Simulation summary

formula, case, theory, remark, result
an O vacancy with added Cl near the interface of amorphous HfO2 on amorphous InGaZn4O7, 0.2 Å into the amorphous HfO2 from interface 1, HSE06, one site in one model; the defect moves or rebonds away from this site; a lower structure may be missing; not checked against measurements, binding energy (positive if bound) relative to a free Cl atom (Fermi level at the VBM of amorphous InGaZn4O7) -1.15 eV; binding energy (positive if bound) relative to a free Cl atom (Fermi level at mid-gap of amorphous InGaZn4O7) 0.09 eV; binding energy (positive if bound) relative to a free Cl atom (Fermi level at the CBM of amorphous InGaZn4O7) 1.33 eV
Si dangling bond (backed by two N and one O) with added Cl near the interface of SiO2 on Si3N4, 0.7 Å into the amorphous Si3N4 from interface 2, r2SCAN, "one site in one model; the site was built around H, so may be tight; a lower structure may be missing; not checked against measurements", binding energy (positive if bound) relative to a free Cl atom (charge 0 before and after) 4.24 eV; binding energy (positive if bound) relative to a free Cl atom (Fermi level at mid-gap of amorphous Si3N4) 4.18 eV; binding energy (positive if bound) relative to a free Cl atom (Fermi level at the CBM of amorphous Si3N4) 2.40 eV
an O vacancy with added Cl near the interface of amorphous Al2O3 on amorphous InGaZnO4, 6.4 Å into the amorphous InGaZnO4 from interface 1, HISS, one site in one model; includes a wider rearrangement of the stack; not checked against measurements, binding energy (positive if bound) relative to a free Cl atom (charge +1 before and after) 3.62 eV; binding energy (positive if bound) relative to a free Cl atom (Fermi level at the CBM of amorphous InGaZnO4) 2.94 eV
Si dangling bond (backed by two N and one O) with added Cl near the interface of Si4O5N2 on Si(001), 1.9 Å into the amorphous Si4O5N2 from interface 1, HSE06, "one site in one model; the site was built around H, so may be tight; a lower structure may be missing; not checked against measurements", binding energy (positive if bound) relative to a free Cl atom (charge 0 before and after) 4.35 eV; binding energy (positive if bound) relative to a free Cl atom (Fermi level at the VBM of Si) 3.22 eV; binding energy (positive if bound) relative to a free Cl atom (Fermi level at mid-gap of Si) 3.79 eV; binding energy (positive if bound) relative to a free Cl atom (Fermi level at the CBM of Si) 4.35 eV
O vacancy with added Cl near the interface of orthorhombic Hf0.5Zr0.5O2(100) on amorphous SiO2, 0.7 Å into the orthorhombic Hf0.5Zr0.5O2 from interface 1, HISS, one site in one model; not checked against measurements, binding energy (positive if bound) relative to a free Cl atom (charge +1 before and after) 3.20 eV; binding energy (positive if bound) relative to a free Cl atom (charge 0 before and after) 2.85 eV; binding energy (positive if bound) relative to a free Cl atom (Fermi level at the VBM of orthorhombic Hf0.5Zr0.5O2) -1.85 eV; binding energy (positive if bound) relative to a free Cl atom (Fermi level at mid-gap of orthorhombic Hf0.5Zr0.5O2) 1.38 eV; binding energy (positive if bound) relative to a free Cl atom (Fermi level at the CBM of orthorhombic Hf0.5Zr0.5O2) 3.01 eV
defect complex of an oxygen vacancy and an added chlorine atom near the a-Al2O3/a-InGa3Zn2O8 heterointerface, 0.7 Å into the amorphous Al2O3 from interface 1, HISS, one site in one model; not checked against measurements, binding energy (positive if bound) relative to a free Cl atom (charge +1 before and after) 4.43 eV
an O vacancy with added Cl near the interface of amorphous Al2O3 on bixbyite In2O3(001), 2.4 Å into the bixbyite In2O3 from interface 1, HISS, one site in one model; not checked against measurements, binding energy (positive if bound) relative to a free Cl atom (charge +1 before and after) 3.12 eV; binding energy (positive if bound) relative to a free Cl atom (Fermi level at the VBM of bixbyite In2O3) -0.42 eV; binding energy (positive if bound) relative to a free Cl atom (Fermi level at mid-gap of bixbyite In2O3) 1.36 eV; binding energy (positive if bound) relative to a free Cl atom (Fermi level at the CBM of bixbyite In2O3) 2.93 eV
Ge dangling bond (Ge_3≡Ge•) with added Cl near the HfO2/Ge(001) interface, "0.6 Å into the Ge from interface 2, the lower (001) face of Ge against HfO2", HISS, "one site in one model; the site was built around H, so may be tight; a lower structure may be missing; the passivant also bonds to other atoms; includes a wider rearrangement of the stack; not checked against measurements", binding energy (positive if bound) relative to a free Cl atom (charge 0 before and after) 3.68 eV; binding energy (positive if bound) relative to a free Cl atom (Fermi level at the VBM of Ge) 3.68 eV; binding energy (positive if bound) relative to a free Cl atom (Fermi level at mid-gap of Ge) 3.47 eV; binding energy (positive if bound) relative to a free Cl atom (Fermi level at the CBM of Ge) 3.00 eV
an O vacancy with added Cl near the interface of amorphous HfO2 on amorphous In2O3, 2.0 Å into the amorphous HfO2 from interface 1, HSE06, one site in one model; a lower structure may be missing; includes a wider rearrangement of the stack; not checked against measurements, binding energy (positive if bound) relative to a free Cl atom (Fermi level at the VBM of amorphous In2O3) 2.44 eV; binding energy (positive if bound) relative to a free Cl atom (Fermi level at mid-gap of amorphous In2O3) 1.42 eV
defect complex of an oxygen vacancy and an added chlorine atom near the a-Al2O3/a-In3GaZn2O8 heterointerface, 0.4 Å into the amorphous Al2O3 from interface 1, HISS, one site in one model; a lower structure may be missing; not checked against measurements, binding energy (positive if bound) relative to a free Cl atom (Fermi level at the VBM of amorphous In3GaZn2O8) -0.52 eV; binding energy (positive if bound) relative to a free Cl atom (Fermi level at mid-gap of amorphous In3GaZn2O8) 1.07 eV; binding energy (positive if bound) relative to a free Cl atom (Fermi level at the CBM of amorphous In3GaZn2O8) 2.67 eV
an O vacancy with added Cl near the interface of amorphous HfO2 on amorphous In3GaZn2O8, 0.5 Å into the amorphous In3GaZn2O8 from interface 1, HSE06, one site in one model; a lower structure may be missing; not checked against measurements, binding energy (positive if bound) relative to a free Cl atom (Fermi level at the VBM of amorphous In3GaZn2O8) 1.31 eV; binding energy (positive if bound) relative to a free Cl atom (Fermi level at mid-gap of amorphous In3GaZn2O8) 2.44 eV
"an As dangling bond (backed by one As, one Ga and one In) with added Cl near the interface of Al2O3 on As-terminated In0.5Ga0.5As(001)", "0.9 Å into the In0.5Ga0.5As from interface 1, the upper As-terminated (001) face of In0.5Ga0.5As against Al2O3", HISS, "one site in one model; the carrier is trapped on other atoms nearby; the site was built around H, so may be tight; a lower structure may be missing; a nearby site is lower; a lower state of another sort isn't counted; not checked against measurements", binding energy (positive if bound) relative to a free Cl atom (charge 0 before and after) 2.70 eV
defect complex of an oxygen vacancy and an added chlorine atom near the a-SiO2/a-InGaZnO4 heterointerface, 1.6 Å into the amorphous SiO2 from interface 1, HSE06, one site in one model; a nearby site is lower; a lower state of another sort isn't counted; includes a wider rearrangement of the stack; not checked against measurements, binding energy (positive if bound) relative to a free Cl atom (charge +1 before and after) 5.88 eV